DFT results

At the DFT-r2SCAN level, InMn$_2$S$_6$Tl$_2$ in C2/m shows a calculated band gap with SOC of 0.00 eV.
At the r²SCAN+rVV10 level, IMnTe in Pmmn shows a calculated band gap with SOC of 0.00 eV.
At the DFT-r2SCAN level, Ti4CoBi2 in I4/mcm shows a calculated band gap with SOC of 0.00 eV.
At the DFT-HSE06 level, InLa$_5$S$_4$ in I4/m shows a calculated band gap with SOC of 0.00 eV.
According to DFT-r2SCAN, HfNiSi$_2$Zr in C2/m has a calculated band gap with SOC of 0.00 eV.
At the DFT-r2SCAN level, Fe$_3$W in P4/mmm shows a calculated band gap with SOC of 0.00 eV.
According to DFT-HSE06, Ba2MgIn2Bi4 in C2/m has a calculated band gap with SOC of 0.00 eV.
According to DFT-r2SCAN, PtRh$_3$Sn$_4$Sr$_2$ in P-4m2 has a calculated band gap with SOC of 0.00 eV.